DFT results

* Zr3Hf3O2 (P321), 1 + 1 superlattice: DFT-PBEsol theoretical density 10.24 g/cm3, average nearest-neighbor distance ⟨dNN⟩ 2.232 angstrom, a 5.546 angstrom, lattice constant c 5.118 angstrom, avg. distance from Zr to its 2 NNs 2.261 angstrom, avg. distance from Hf to its 2 NNs 2.215 angstrom
* Mg2RbAgF6 (P4/mmm), 1 + 1 superlattice: DFT-PBE theoretical density 4.447 g/cm3, average nearest-neighbor distance ⟨dNN⟩ 2.177 angstrom, a 4.051 angstrom, lattice constant c 8.098 angstrom, avg. distance from Ag to its 12 NNs 2.831 angstrom, avg. distance from Rb to its 12 NNs 2.898 angstrom
* Sc2GaN3 (P-3m1): DFT-PBE theoretical density 5.126 g/cm3, average nearest-neighbor distance ⟨dNN⟩ 2.206 angstrom, a 3.156 angstrom, lattice constant c 7.574 angstrom, avg. distance from Ga to its 6 NNs 2.180 angstrom
* Fe2Ru2NbTaSc2 (Pma2), 2 + 2 superlattice: DFT-PBEsol theoretical density 9.437 g/cm3, average nearest-neighbor distance ⟨dNN⟩ 2.645 angstrom, a 4.371 angstrom, length of lattice vector b 8.742 angstrom, lattice constant c 6.240 angstrom, avg. distance from Ta to its 8 NNs 2.635 angstrom
* AlInO3 (Cm): DFT-PBEsol theoretical density 5.540 g/cm3, average nearest-neighbor distance ⟨dNN⟩ 1.900 angstrom, a 12.00 angstrom, length of lattice vector b 3.097 angstrom, lattice constant c 6.396 angstrom, conventional unit cell angle β 106.8 degrees
* Ni2PtCoFe2Pd2 (Pmmm), 1 + 1 superlattice: DFT-PBE theoretical density 11.10 g/cm3, average nearest-neighbor distance ⟨dNN⟩ 2.591 angstrom, a 3.645 angstrom, length of lattice vector b 3.741 angstrom, lattice constant c 7.637 angstrom, avg. distance from Pt to its 12 NNs 2.678 angstrom
* Hf3O (P6322): DFT-PBEsol theoretical density 13.75 g/cm3, average nearest-neighbor distance ⟨dNN⟩ 2.224 angstrom, a 5.510 angstrom, lattice constant c 5.065 angstrom, avg. distance from Hf to its 2 NNs 2.224 angstrom
* MoWN2 (P3m1), 2 + 2 superlattice: DFT-PBE theoretical density 12.55 g/cm3, average nearest-neighbor distance ⟨dNN⟩ 2.162 angstrom, a 2.859 angstrom, lattice constant c 11.51 angstrom, avg. distance from Mo to its 6 NNs 2.195 angstrom, avg. distance from W to its 6 NNs 2.185 angstrom
* Ni2Co2RuFe (Pc), 2 + 2 superlattice: DFT-PBE theoretical density 9.380 g/cm3, average nearest-neighbor distance ⟨dNN⟩ 2.497 angstrom, a 6.209 angstrom, length of lattice vector b 5.072 angstrom, lattice constant c 4.409 angstrom, conventional unit cell angle β 90.01 degrees
* NbSbTe8 (P422), 1 + 1 superlattice: DFT-PBE theoretical density 5.885 g/cm3, average nearest-neighbor distance ⟨dNN⟩ 2.945 angstrom, a 6.678 angstrom, lattice constant c 7.816 angstrom, avg. distance from Nb to its 8 NNs 2.918 angstrom, avg. distance from Sb to its 8 NNs 3.195 angstrom
* ZnHgSeS (R3m), 1 + 1 superlattice: DFT-PBE theoretical density 6.219 g/cm3, average nearest-neighbor distance ⟨dNN⟩ 2.489 angstrom, a 4.112 angstrom, lattice constant c 20.62 angstrom, avg. distance from Se to its 4 NNs 2.610 angstrom, avg. distance from S to its 4 NNs 2.486 angstrom
* MnCoRu2O6 (R3), 1 + 1 superlattice: DFT-PBE (remark: not the ground state; doubtful) theoretical density 6.709 g/cm3, average nearest-neighbor distance ⟨dNN⟩ 1.957 angstrom, a 5.030 angstrom, lattice constant c 13.96 angstrom, avg. distance from Mn to its 6 NNs 1.980 angstrom, avg. distance from Co to its 6 NNs 2.076 angstrom
* Hf2SiGeO8 (Cmmm), 2 + 2 superlattice: DFT-PBEsol theoretical density 7.717 g/cm3, average nearest-neighbor distance ⟨dNN⟩ 1.883 angstrom, a 6.414 angstrom, length of lattice vector b 6.558 angstrom, lattice constant c 11.98 angstrom, avg. distance from Si to its 6 NNs 1.838 angstrom
* TiZrSe4 (P-3m1), 1 + 1 superlattice: PBE+D3(BJ) theoretical density 5.663 g/cm3, average nearest-neighbor distance ⟨dNN⟩ 2.615 angstrom, a 3.612 angstrom, lattice constant c 11.81 angstrom, avg. distance from Ti to its 6 NNs 2.569 angstrom, avg. distance from Zr to its 6 NNs 2.661 angstrom
* Zr2TaTiSi4 (Pm), 2 + 2 superlattice: DFT-PBE theoretical density 6.622 g/cm3, average nearest-neighbor distance ⟨dNN⟩ 2.549 angstrom, a 6.762 angstrom, length of lattice vector b 3.749 angstrom, lattice constant c 10.36 angstrom, conventional unit cell angle β 90.03 degrees
* ZrHfGeSiS2 (P-4m2), 2 + 2 superlattice: DFT-PBEsol theoretical density 7.206 g/cm3, average nearest-neighbor distance ⟨dNN⟩ 2.604 angstrom, a 3.550 angstrom, lattice constant c 15.89 angstrom, avg. distance from Zr to its 9 NNs 2.739 angstrom, avg. distance from Hf to its 9 NNs 2.722 angstrom